Computed values

formula & case & method & remark & log10 of the forward rate constant in s⁻¹ at 200 °C & log10 of the forward rate constant in s⁻¹ at 300 °C & log10 of the forward rate constant in s⁻¹ at 400 °C \\
\hline
reaction Rh(cod)(Cp)* → Rh(Cp)* + cod* on Rh(211) precovered with 1.1 (Cp) per nm² & 1.78 nm² cell, cod: 1,5-cyclooctadiene & harmonic transition-state theory on rev-vdW-DF2 & this method missed its lab check on clean surfaces' barriers; an adsorbate's ring lies on the surface, and has nearly left its metal; DFT didn't follow the whole path; may be too fast, as any rise to the separated fragments isn't counted & 7.6 & 8.7 & 9.5 \\